| Formula | Case | Theory | Remark | E_ads − E_ads(clean surface), positive if weaker [eV] |
|---|---|---|---|---|
| HI on Ru(0001) with 9.8 preadsorbed CO per nm² | 1.02 nm² cell | r2SCAN+rVV10//rev-vdW-DF2 | the same calculation in rev-vdW-DF2 missed its lab check on clean surfaces; an adsorbed state may be short-lived | 0.11 |
| Mo(CH2CHCH2)Cp(CO)2 adsorbed on Mo(321) precovered with 1.8 (Cp) per nm² | 1.67 nm² cell | optB88-vdW//rev-vdW-DF2 | the same calculation in rev-vdW-DF2 missed its lab check on clean surfaces; an adsorbate's ring lies on the surface, and has nearly left its metal; it may split as it lands; an adsorbed state may be short-lived | 0.40 |